Simulation summary

crystal	symmetry	theory	remark	calculated band gap [eV]
AlIr2MgLa2	Ibam	r2SCAN meta-GGA	-	0.00
V2PtBaO8	C2/m	HSE06 hybrid DFT	-	3.30
RbScSe2O7	R-3m	r2SCAN meta-GGA	-	4.44
AgNiCl4	P2/m	HSE06 hybrid DFT	-	0.93
InAgLa4	P4/mmm	r2SCAN meta-GGA	-	0.00
V2CoRhGe2	Pm	r2SCAN meta-GGA	-	0.61
UPb2Ag2S6	C2/m	HSE06 hybrid DFT	-	1.69
HoTe3	Cmcm	HSE06 hybrid DFT	4f levels left out	0.00